DFT results

DFT-HSE06 predicts that Ni at a substitutional site in elemental silicon has a shortest Ni–Si separation, defect charge +1 of 2.29 Å and a distance of the Ni atom from the lattice site, charge +1 of 0.03 Å.